r2SCAN+U run on AgVF7 [P21/m] finished: enthalpy of formation = -2.26 eV per atom
DFT (r2SCAN) run on cubic GdHf3H8 [Pm-3m] finished: enthalpy of formation = -0.56 eV per atom
DFT (r2SCAN) run on orthorhombic NiPdTe [Pnma] finished: enthalpy of formation = -0.10 eV per atom
r2SCAN+U run on ScCrO2 [R-3m] finished: enthalpy of formation = -2.77 eV per atom